Simulation summary

amorphous InGaZnO4 (cooled at 270 K/ps), Zn atom (bonded to 4 O; 2.82 Å from the defect) at an O vacancy (charge 0; the missing O was bonded to 1 In, 1 Ga and 1 Zn; nearest metals Ga at 1.6 Å, In at 2.4 Å, Zn at 2.5 Å, Zn at 2.8 Å and In at 3.0 Å) by LAK on r2SCAN geometries (remark: such values missed their lab check; a learned potential made the glass; it may ionize in a larger cell) → C_Q (e²qQ/h) of ⁶⁷Zn -22.6 MHz